Simulation summary

MnP-type NiSi (space group Pnma) / DFT (LDA) (remark: doubtful: it includes the strain energy of another functional's geometry) / enthalpy of formation: -0.6 eV per atom [measured: formation enthalpy = -20.6 kcal/mol, or -0.447 eV/atom (298 K)]
rhombohedral NbPCl (space group #160) / SevenNet-l3i5 (machine-learned potential) (remark: doubtful: it includes the strain energy of another functional's geometry) / enthalpy of formation: -0.7 eV per atom
monoclinic Sc4YInN6 (space group #6) / DFT-r2SCAN / enthalpy of formation: -1.7 eV per atom
cubic AgIn (space group #221) / MACE-MPA-0 (machine-learned potential) / enthalpy of formation: 0.0 eV per atom